Simulation summary

formula; system; method; remark; result
CH2CO* fragmentation step giving CH2* + CO* on an Mo(110) slab; -; r²SCAN+rVV10//rev-vdW-DF2; not checked against measurements; reaction energy (each species adsorbed separately) -0.12 eV
amorphous SiO2 surface bearing 4.1 OH groups per nm²; reaction O-H* + Si2Cl6 → O-Si(SiCl3)Cl2* + HCl, cell footprint 1.45 nm²; ωB97M-V//r²SCAN+rVV10; "not checked against measurements; one patch of a glass that a learned potential made; the slab has a lower form"; "reaction energy (from the separated reactants to the adsorbed products) -0.98 eV; reaction energy (from the separated reactants to the separated products) -0.65 eV; desorption energy of the gaseous product 0.33 eV"
Ru(0001) (clean surface); "reaction Hf(NEtMe)4 → Hf(NEtMe)3* + NEtMe* (Hf(NEtMe)4 = tetrakis(ethylmethylamido)hafnium) at a full inhibitor layer of bis(dimethylamino)dimethylsilane (bound by SiMe2(NMe2)2 → SiC6H17N2* + ½ H2; 1.9 per nm²), less one molecule per cell,, cell footprint 1.57 nm²"; r²SCAN+rVV10; not checked against measurements; reaction energy (from the separated reactants to the adsorbed products) -0.94 eV
the reaction TiI* + H* → Ti* + HI* on N/Ti-terminated TiN(100); -; RPBE//rev-vdW-DF2; this method puts whole depositions too far uphill; reaction energy (each species adsorbed separately) 2.30 eV
surface reaction CHCHCHCCHO_ads → CHCHCHCCO_ads + H_ads on single-crystal Cu(111); -; optB88-vdW//rev-vdW-DF2; not checked against measurements; reaction energy (each species adsorbed separately) 0.55 eV
fluorinated α-Al2O3(0001), with 15.3 F per nm²; "ligand transfer F* + AlCl(CH3)2 → Cl* + AlF(CH3)2, which hands Cl to a top Al atom (originally bonded to 3 O and 3 F; already with 2 Cl in place of as many F), 1.37 nm² cell"; RPBE//r²SCAN+rVV10; "not checked against measurements; a state may be metastable"; reaction energy (from the separated reactants to the separated products, in the surface's lowest form found) 1.38 eV
splitting of chemisorbed Ta(CH3)2 into adsorbed Ta(CH2)(CH3) and a hydrogen adatom on Si-terminated TaSi2(10-12); -; rev-vdW-DF2; this method puts whole depositions too far uphill; reaction energy (each species adsorbed separately) -0.38 eV
the reaction CH3CNCH3* → CH3NCCH2* + H* on Al/Sc-terminated Al3Sc(111); -; r²SCAN+rVV10//rev-vdW-DF2; not checked against measurements; reaction energy (each species adsorbed separately) 0.03 eV
Si(100)-(2×1), with one H on each dimer atom; reaction SnCl4 → SnCl3* + Cl* (opening one of the surface's Si-Si bonds), 1.18 nm² cell; r²SCAN+rVV10; "not checked against measurements; other bonds change too"; reaction energy (from the separated reactants to the adsorbed products) -0.91 eV
amorphous HfO2 surface bearing 6.7 OH groups per nm²; "reaction HfCl4 → HfCl3* + Cl* at a full inhibitor layer of butanethiol (bound by BuSH + OH* → C4H9S* + H2O; 3.3 per nm²), cell footprint 1.19 nm²"; r²SCAN+rVV10; "not checked against measurements; one patch of a glass that a learned potential made"; reaction energy (from the separated reactants to the adsorbed products) -0.90 eV
the reaction CH3C(O)CC(CH3)O* + O* → CH3C(O)CC(CH2)O* + OH* on Ir(211); -; r²SCAN+rVV10//rev-vdW-DF2; not checked against measurements; reaction energy (each species adsorbed separately) -0.01 eV
amorphous MoO3 surface bearing 4.1 OH groups per square nanometer, a model of the native oxide on Mo metal; "reaction MoCl5 → MoCl4* + Cl* at a full inhibitor layer of butanethiol (bound by BuSH + OH* → C4H9S* + H2O; 4.1 per nm²), less one molecule per cell,, cell footprint 1.46 nm²"; HSE06-D3(BJ)//r²SCAN+rVV10; "not checked against measurements; a product has no bond to the surface, and might desorb; a surface atom is drawn up, over an unknown barrier; its electronic state is in doubt; may be too low, as electrons probably enter the slab's coarsely sampled conduction band; one patch of a glass that a learned potential made"; reaction energy (from the separated reactants to the adsorbed products) -1.26 eV
the reaction MoO(OH)Br2* → MoO2Br2* + H* on Mo/N-terminated β-Mo2N(001); -; r²SCAN+rVV10//rev-vdW-DF2; this method puts whole depositions too far uphill; reaction energy (each species adsorbed separately) -0.79 eV
W(110) (clean surface); "reaction MoCl5 → MoCl4* + Cl* at a full inhibitor layer of CF3COOH (bound by CF3COOH → C2OF3* + O* + ½ H2; 3.4 per nm²), less one molecule per cell,, cell footprint 1.48 nm²"; rev-vdW-DF2//r²SCAN+rVV10; not checked against measurements; reaction energy (from the separated reactants to the adsorbed products) -2.78 eV
otherwise clean AlN(11-20); "reaction OH* → O* + H* (decomposition of an adsorbed fragment; the group's H moves to a surface N atom that is three or more bonds from its site, and its O atom bonds to a surface Al atom that is two bonds from its site) at two bonded surface atoms (Al-OH and N-H), 1.07 nm² cell"; RPBE//r²SCAN+rVV10; not checked against measurements; reaction energy 1.23 eV
p(2×2) asymmetric-dimer structure of clean Ge(100); reaction BCl3 → BCl2* + Cl*, cell footprint 1.28 nm²; rev-vdW-DF2//r²SCAN+rVV10; not checked against measurements; reaction energy (from the separated reactants to the adsorbed products) -1.03 eV
*CH3CCH → *CH3C + *CH on the Si-terminated (110) facet of Mo3Si; -; rev-vdW-DF2; not checked against measurements; reaction energy (each species adsorbed separately) 0.47 eV
surface step cyclo[CH(SiH3)CHCHCHCH]* → cyclo[CH(SiH2)CHCHCHCH]* + H* on the Ni-terminated δ-Ni2Si(100) surface, axes b < a < c; -; r²SCAN+rVV10//rev-vdW-DF2; not checked against measurements; reaction energy (each species adsorbed separately) -0.20 eV
the reaction CCHCHCHCCCH2CO* → CH2CCCHCHCHC* + CO* on Rh(211); -; rev-vdW-DF2; not checked against measurements; reaction energy (each species adsorbed separately) -0.89 eV
splitting of chemisorbed Al(C2H5)2Cl into adsorbed Al(C2H5)2 and a chlorine adatom on Al-terminated RuAl(100); -; r²SCAN+rVV10//rev-vdW-DF2; this method puts whole depositions too far uphill; reaction energy (each species adsorbed separately) 0.68 eV
reaction SiF* + H* → HF* + Si* on Si-terminated hexagonal MoSi2(10-11); -; RPBE//rev-vdW-DF2; not checked against measurements; reaction energy (each species adsorbed separately) 1.34 eV
surface reaction [Al(N(CH3)2)Cl]_ad → [Al(N(CH3)2)]_ad + Cl_ad on γ-TiAl(110) terminated by Al; -; optB88-vdW//rev-vdW-DF2; this method puts whole depositions too far uphill; reaction energy (each species adsorbed separately) 0.84 eV